formula	space group	functional	formation energy [eV/atom]
cubic V$_{3}$MoC$_{3}$	I-43m	r2SCAN	-0.5
orthorhombic CsGeOF	Pna2$_{1}$	HSE06	-2.0